Within r2SCAN+rVV10, the reaction O-H* + Hf(MeCp)2Me2 → O-Hf(MeCp)2Me* + CH4 (Hf(MeCp)2Me2 = dimethylbis(methylcyclopentadienyl)hafnium) at a full inhibitor layer of (dimethylamino)trimethylsilane (bound by SiMe3(NMe2) + H* → SiC3H9* + C2H7N; 2.8 per nm²), less one molecule per cell, on amorphous SiO2 with 4.1 OH per nm² (1.45 nm² cell) (remark: one patch of a glass that a learned potential made; the slab has a lower form) is found to have an atoms-in-molecules (AIM) charge of the reacting O atom at the transition state of -1.50 e, an atoms-in-molecules (AIM) charge of the reacting H atom at the transition state of 0.48 e, an atoms-in-molecules (AIM) charge of the reacting Hf atom at the transition state of 2.19 e and an atoms-in-molecules (AIM) charge of the reacting C atom at the transition state of -0.47 e.